Simulation summary

When the (1-10) BaSrLaBiO<sub>6</sub> surface in P-1 is calculated with r2SCAN+rVV10, the surface energy is 1.1 J/m2. When the (230) surface of Li2CdGeS4 in Pmn21 is calculated with r2SCAN+rVV10, the surface energy is 0.4 J/m2. We ran r2SCAN+rVV10 on the (001) ScTiSb surface in P4/nmm and found that its surface energy is 1.1 J/m2. When a (0001)-oriented surface of indium monosulfide (InS) in P6<sub>3</sub>/mmc is calculated with r2SCAN+rVV10, the surface energy is 0.1 J/m2. When the (131) ordered W<sub>0.5</sub>Mo<sub>0.5</sub> surface in Cmmm is calculated with r2SCAN meta-GGA, the surface energy is 3.4 J/m2. When the (001) Ba<sub>2</sub>CaPd<sub>3</sub>O<sub>6</sub> surface in Fmmm is calculated with r2SCAN meta-GGA, the surface energy is 1.1 J/m2. We ran r2SCAN meta-GGA on the (111) surface of Mg5Au4Ge in P4/mmm (remark: perhaps lowered by a distortion) and found that its surface energy is 0.9 J/m2. When the (100) LiIrIn<sub>2</sub> surface in Fm-3m is calculated with r2SCAN meta-GGA, the surface energy is 1.1 J/m2. When the (20-1) Ba<sub>3</sub>Bi<sub>2</sub>(PO<sub>4</sub>)<sub>4</sub> surface in C2/c is calculated with r2SCAN meta-GGA, the surface energy is 0.6 J/m2. When the (110) ordered RhIn<sub>0.2</sub>Ga<sub>0.8</sub> surface in P4/mmm is calculated with r2SCAN meta-GGA, the surface energy is 1.5 J/m2. We ran r2SCAN meta-GGA on the (100) rock-salt rubidium bromide surface in Fm-3m and found that its surface energy is 0.1 J/m2. We ran r2SCAN meta-GGA on the (101) SrSe<sub>3</sub> surface in P-42<sub>1</sub>m and found that its surface energy is 0.3 J/m2. When the (001) surface of KCu4S3 in P4/mmm is calculated with r2SCAN meta-GGA, the surface energy is 0.4 J/m2. We ran r2SCAN meta-GGA on the (011) BaNi<sub>2</sub>Al<sub>5</sub> surface in Immm (spin-unpolarized) and found that its surface energy is 1.3 J/m2. We ran r2SCAN meta-GGA on the (110) ZrNi<sub>2</sub> surface in Fd-3m (spin-unpolarized) and found that its surface energy is 2.2 J/m2. When the (101) Rb<sub>8</sub>Na<sub>16</sub>Sb<sub>7</sub>PSe<sub>32</sub> surface in I-42m is calculated with r2SCAN meta-GGA, the surface energy is 0.3 J/m2.